First-principles data

- La2MgPt2Zn3 (space group #8): DFT-r2SCAN bulk resistivity times mean free path along the axis where the product is largest 35.6 ×10⁻¹⁶ Ω m²
- Rb6Ta4S25 (space group #15): r2SCAN+rVV10 average volume of rubidium atoms by Bader partitioning 28.3 Å3, average volume of tantalum atoms by Bader partitioning 12.2 Å3, average volume of sulfur atoms by Bader partitioning 28.3 Å3
- RhH2Cl6 (space group #15): r2SCAN+rVV10 conduction-band effective mass at 4° from the a axis 11 mₑ, electron effective mass along b 17 mₑ, effective electron mass at 4° to the ab-plane normal 27 mₑ
- C13H17NO4 (space group #2): r2SCAN+rVV10 m*_DOS (electrons) 5.8 mₑ, effective density of states in the conduction band at 300 K 3.5e+20 cm⁻³, spacing of the two lowest CBs 0.11 eV, hole effective mass 6.9 mₑ, hole density-of-states effective mass 7.1 mₑ, 300 K effective density of valence-band states N_V 4.8e+20 cm⁻³
- HfI2Cl2 (space group #13): r2SCAN+rVV10 electron effective mass m* 3.10 mₑ
- K2Ca2SbP (space group #99): r2SCAN+rVV10 hole effective mass in the ab plane 2.1 mₑ
- BiF3 (space group P-3c1): DFT-HSE06 calculated min. direct gap 6.91 eV, calculated fundamental gap including spin–orbit effects 5.71 eV, calculated minimum vertical band gap in the presence of SOC 5.82 eV
- Tl3PbNi2F9 (space group #164): r2SCAN+U average nickel spin moment with its induced spin polarisation included 2 μB
- La2MgGa2 (space group #127): DFT-r2SCAN n(Ga 4p) per atom summed over filled states 2.4, mean energy of the filled gallium 4p states measured from the Fermi level -1.38 eV
- Tl2Cu2HfS4 (space group #12): DFT-r2SCAN average Bader charge of Tl 0.62 e, average Bader charge of Cu 0.47 e, average Bader charge of Hf 2.22 e, average Bader charge of S -1.10 e
- ZrCrB4 (space group #65): DFT-r2SCAN n(Zr 4d) per atom summed over filled states 2.9, mean energy of the filled zirconium 4d states measured from the Fermi level -4.11 eV, n(Cr 3d) per atom summed over filled states 5.1, mean energy of the filled chromium 3d states measured from the Fermi level -2.95 eV, n(B 2p) per atom summed over filled states 2.5, mean energy of the filled boron 2p states measured from the Fermi level -5.38 eV
- Ca2RhIr3Sn4 (space group #115): DFT-r2SCAN average volume of calcium atoms by Bader partitioning 14.4 Å3, average volume of rhodium atoms by Bader partitioning 21.7 Å3, average volume of iridium atoms by Bader partitioning 27.6 Å3, average volume of tin atoms by Bader partitioning 20.3 Å3
- NaRuCl5 (space group #15): r2SCAN+rVV10 E_above_hull 50 meV per atom, cohesive energy (E_coh) 3.19 eV/atom, density 3.12 g cm⁻³
- SrMnIrSi2 (space group I-4m2): DFT-r2SCAN elastic stiffness constant C11 176 GPa, elastic stiffness constant C12 28.9 GPa, elastic stiffness constant C13 58.2 GPa, elastic stiffness constant C33 130 GPa, elastic stiffness constant C44 88.9 GPa, elastic stiffness constant C66 75.2 GPa
- LiLaOTe (space group #129): r2SCAN+SOC valence-band spin splitting 0.00 meV, linear-in-k valence-band spin-splitting parameter 0.00 eV Å, conduction-electron spin splitting 0.00 meV, spin-splitting coefficient α for conduction electrons 0.00 eV Å
- CsCuCl2 (space group #166): r2SCAN+rVV10 shifted to the HSE06 gap direct absorption onset at α = 1 μm⁻¹ 5.53 eV, calculated blueshift of the absorption onset from the bandgap 0.66 eV, direct absorption onset at α = 10 μm⁻¹ 5.87 eV, direct optical absorption coefficient α at λ = 589 nm 0.00 per μm, ideal solar cell efficiency for a 0.5 μm thick absorber with direct absorption only 0.0 %